Computed values

According to r2SCAN+rVV10, ethanol adsorbed on clean Co(0001) (surface cell area 0.84 nm²) has a shortest distance from the molecule's O to the surface's Co of 2.12 Å and a net Bader charge of the adsorbed molecule of 0.00 e.